DFT results

Task: estimate the rev-vdW-DF2 result for H2 on Rh(100) (remark: some starts fell apart, so it may be short-lived).
Answer: zero-point energy change on adsorption 0.02 eV, net Bader charge on the adsorbate -0.02 e, work function change on adsorption (one adsorbate per 1.16 nm²) -0.07 eV and highest harmonic wavenumber of the adsorbate 4128 cm-1

Q: What does rev-vdW-DF2 give for the Al(C2H5)3 adsorbate on the Al/Ru-terminated RuAl(110) facet?
A: The zero-point energy change on adsorption is -0.05 eV, the net Bader charge on the adsorbate is 0.18 e, the work function change on adsorption (one adsorbate per 1.01 nm²) is -0.73 eV and the highest harmonic wavenumber of the adsorbate is 3022 cm-1.

Task: estimate the rev-vdW-DF2 result for adsorbed AlFI2 on Al-terminated NiAl(100).
Answer: zero-point energy change on adsorption 0.01 eV, net Bader charge on the adsorbate -1.25 e, work function change on adsorption (one adsorbate per 1.0 nm²) 0.55 eV and highest harmonic wavenumber of the adsorbate 788 cm-1

Q: What does rev-vdW-DF2 give for SiBr2 adsorbed on Si-terminated HfSi(210) (axes b < c < a) (remark: some starts fell apart, so it may be short-lived)?
A: The zero-point energy change on adsorption is 0.02 eV, the net Bader charge on the adsorbate is -0.71 e, the work function change on adsorption (one adsorbate per 1.07 nm²) is 0.13 eV and the highest harmonic wavenumber of the adsorbate is 308 cm-1.